DFT results

r²SCAN run on cubic diamond (C), W_C finished: dNN(W–C) at q = -1 = 1.86 angstrom, W displacement from the ideal lattice site, charge state -1 = 0.01 angstrom